Computed values

| crystal | symmetry | system | method | Seebeck coefficient at 900 K and a carrier concentration of 1e+18 cm⁻³ [μV/K] | Seebeck coefficient at 900 K and a carrier concentration of 1e+19 cm⁻³ [μV/K] | Seebeck coefficient at 900 K and a carrier concentration of 1e+20 cm⁻³ [μV/K] | Seebeck coefficient at 900 K and a carrier concentration of 1e+21 cm⁻³ [μV/K] |
|---|---|---|---|---|---|---|---|
| NaCuTiS3 | Pnma, orthorhombic | free holes | HSE06+SOC | 384 | 464 | 274 | 99 |